Calculated properties

1. Al-doped 4H-SiC (P6₃mc, 1.3×10²¹ cm⁻³, 2.78% of Si sites substituted), periodic array of neutral dopants, site beside 4 C (hexagonal), at the undoped r2SCAN lattice, site symmetry 3m, no spin-orbit coupling: TASK on r2SCAN geometries (remark: the same calculation in HSE06 missed its lab check; another form is close in energy, and other methods may prefer it) optical effective mass (undoped host with as many holes in rigid bands) 1.01 m_e, unscreened plasma energy (undoped host with as many holes in rigid bands) 1.35 eV
2. As-doped 3C-SiC (F-43m, 4.5×10²⁰ cm⁻³, 0.926% of C sites substituted), periodic array of neutral dopants, at the undoped r2SCAN lattice, no spin-orbit coupling: LAK on r2SCAN geometries (remark: the same calculation in HSE06 missed its lab check) optical effective mass (undoped host with as many electrons in rigid bands) 0.337 m_e, unscreened plasma energy (undoped host with as many electrons in rigid bands) 1.35 eV
3. Re-doped 2H-MoSe₂ (P63/mmc) with 2% of Mo sites substituted (3.2×10²⁰ cm⁻³), bulk layered crystal, periodic array of neutral dopants, at the undoped r2SCAN+rVV10 lattice, no spin-orbit coupling: r2SCAN on r2SCAN+rVV10 geometries (remark: the same calculation in HSE06 missed its lab check) optical effective mass (undoped host with as many electrons in rigid bands) 0.638 m_e, unscreened plasma energy (undoped host with as many electrons in rigid bands) 0.835 eV
4. Bi-doped Si₃Ge (P-4m2, 1.5×10²¹ cm⁻³, 4.17% of Si sites substituted), ordered alloy, periodic array of neutral dopants, site beside 2 Si and 2 Ge, at the undoped r2SCAN lattice, site symmetry mm2, no spin-orbit coupling: LAK on r2SCAN geometries (remark: the same calculation in HSE06 missed its lab check; another form is close in energy, and other methods may prefer it) optical effective mass (undoped host with as many electrons in rigid bands) 0.473 m_e, unscreened plasma energy (undoped host with as many electrons in rigid bands) 2.10 eV
5. Ta-doped 2H-WSe₂ (P63/mmc) with 4.17% of W sites substituted (6.7×10²⁰ cm⁻³), bulk layered crystal, periodic array of neutral dopants, at the undoped r2SCAN+rVV10 lattice, no spin-orbit coupling: HSE06 on r2SCAN+rVV10 geometries (remark: this method missed its lab check; the sampled k-points may miss some valleys) optical effective mass (undoped host with as many holes in jellium) 0.757 m_e, unscreened plasma energy (undoped host with as many holes in jellium) 1.11 eV
6. 2H-phase WS₂ (P63/mmc) with 12.5% substitution of Ta for W (dopant density 2.3×10²¹ cm⁻³), bulk layered crystal, periodic array of neutral dopants, at the undoped r2SCAN+rVV10 lattice, no spin-orbit coupling: LAK on r2SCAN+rVV10 geometries (remark: the same calculation in HSE06 missed its lab check) optical effective mass (undoped host with as many holes in rigid bands) 0.848 m_e, unscreened plasma energy (undoped host with as many holes in rigid bands) 1.93 eV
7. SiGe (F-43m) with Bi on 1.56% of the Ge sites (3.7×10²⁰ cm⁻³), ordered alloy, periodic array of neutral dopants, at the undoped r2SCAN lattice, no spin-orbit coupling: LAK on r2SCAN geometries (remark: the same calculation in HSE06 missed its lab check) optical effective mass (undoped host with as many electrons in rigid bands) 0.338 m_e, unscreened plasma energy (undoped host with as many electrons in rigid bands) 1.22 eV
8. Fd-3m Si_(1−x)B_x with x = 0.463% (2.3×10²⁰ substitutional B atoms per cm³), periodic array of neutral dopants, at the undoped r2SCAN lattice, no spin-orbit coupling: r2SCAN (remark: the same calculation in HSE06 missed its lab check) optical effective mass (undoped host with as many holes in rigid bands) 0.333 m_e, unscreened plasma energy (undoped host with as many holes in rigid bands) 0.975 eV
9. 2H-phase MoS₂ (P63/mmc) with 6.25% substitution of Br for S (dopant density 2.3×10²¹ cm⁻³), bulk layered crystal, periodic array of neutral dopants, at the undoped r2SCAN+rVV10 lattice, no spin-orbit coupling: HSE06 on r2SCAN+rVV10 geometries (remark: this method missed its lab check) optical effective mass (undoped host with as many electrons in rigid bands) 0.759 m_e, unscreened plasma energy (undoped host with as many electrons in rigid bands) 2.05 eV
10. V-doped 2H-WS₂ (P63/mmc) with 4.17% of W sites substituted (7.7×10²⁰ cm⁻³), bulk layered crystal, periodic array of neutral dopants, at the undoped r2SCAN+rVV10 lattice, no spin-orbit coupling: TASK on r2SCAN+rVV10 geometries (remark: the same calculation in HSE06 missed its lab check) optical effective mass (undoped host with as many holes in rigid bands) 0.760 m_e, unscreened plasma energy (undoped host with as many holes in rigid bands) 1.18 eV
11. 2H-WSe2 (P63/mmc) with Nb on 2% of the W sites (3.2×10²⁰ cm⁻³), bulk layered crystal, periodic array of neutral dopants, at the undoped r2SCAN+rVV10 lattice, no spin-orbit coupling: TASK on r2SCAN+rVV10 geometries (remark: the same calculation in HSE06 missed its lab check) optical effective mass (undoped host with as many holes in rigid bands) 0.819 m_e, unscreened plasma energy (undoped host with as many holes in rigid bands) 0.737 eV
12. 3C-SiC (F-43m) with N on 3.12% of the C sites (1.5×10²¹ cm⁻³), periodic array of neutral dopants, at the undoped r2SCAN lattice, no spin-orbit coupling: TASK on r2SCAN geometries (remark: the same calculation in HSE06 missed its lab check) optical effective mass (undoped host with as many electrons in rigid bands) 0.348 m_e, unscreened plasma energy (undoped host with as many electrons in rigid bands) 2.45 eV
13. Sb-substituted SiGe (F-43m, 3.12% Sb occupancy on the Ge site, 7.3×10²⁰ cm⁻³), ordered alloy, periodic array of neutral dopants, at the undoped r2SCAN lattice, no spin-orbit coupling: TASK on r2SCAN geometries (remark: the same calculation in HSE06 missed its lab check) optical effective mass (undoped host with as many electrons in rigid bands) 0.353 m_e, unscreened plasma energy (undoped host with as many electrons in rigid bands) 1.69 eV
14. Te-doped 3C-SiC (F-43m, 7.6×10²⁰ cm⁻³, 1.56% of C sites substituted), periodic array of neutral dopants, at the undoped r2SCAN lattice, no spin-orbit coupling: HSE06 on r2SCAN geometries (remark: this method missed its lab check) optical effective mass (undoped host with as many electrons in rigid bands) 0.362 m_e, unscreened plasma energy (undoped host with as many electrons in rigid bands) 2.40 eV
15. SiGe (F-43m) with Bi on 6.25% of the Si sites (1.5×10²¹ cm⁻³), ordered alloy, periodic array of neutral dopants, at the undoped r2SCAN lattice, no spin-orbit coupling: TASK on r2SCAN geometries (remark: the same calculation in HSE06 missed its lab check; the sampled k-points may miss some valleys) optical effective mass (undoped host with as many electrons in jellium) 0.380 m_e, unscreened plasma energy (undoped host with as many electrons in jellium) 2.31 eV
16. Ta-doped 2H-MoSe₂ (P63/mmc) with 4.17% of Mo sites substituted (6.7×10²⁰ cm⁻³), bulk layered crystal, periodic array of neutral dopants, at the undoped r2SCAN+rVV10 lattice, no spin-orbit coupling: HSE06 on r2SCAN+rVV10 geometries (remark: this method missed its lab check) optical effective mass (undoped host with as many holes in rigid bands) 0.911 m_e, unscreened plasma energy (undoped host with as many holes in rigid bands) 1.01 eV